DFT results

Q: What does r2SCAN give for orthorhombic magnesium cadmium mercury telluride (MgCdHgTe3) (Imm2)?
A: The length of lattice vector a is 4.636 Å, the cell parameter along the b axis is 4.636 Å, the c-axis length is 19.45 Å, the ρ is 5.721 g/cm^3, the average nearest-neighbor distance is 2.818 Å and the minimum atomic pair distance r_min is 2.794 Å.